Calculated properties

LDA on r2SCAN+rVV10 geometries gives an isolated slab with 6 metal-atom layers built from bulk P21/c HfO2 in the (001) orientation (2×1, bare, 1 Be for Hf and 1 O vacancy per cell (53 Å²), dopants in the cation layer just beneath the outermost one) (remark: the same calculation in r2SCAN+rVV10 missed its lab check; the doped film is only metastable with the dopants in the middle) an energy change on moving Be from the film's middle to the site, negative if favorable of -1.180 eV per Be.